Computed values

1. zinc-blende GaAs in F-43m, No. 216, O_As defect, charge 0, spin 1/2, about C3v symmetry, nucleus: As with 4 Ga at 2.45 to 2.51 Å, 4.57 Å from the atom with the most spin, mean of 6 alike: HSE06 hybrid DFT (remark: this charge is never the stable one; the isotropic part lacks core polarization; in a test radical the isotropic part was over 25% off the all-electron value) ⁷⁵As isotropic hfcc 3.59 MHz, ⁷⁵As anisotropic hyperfine constant b (A∥ = a + 2b) 2.04 MHz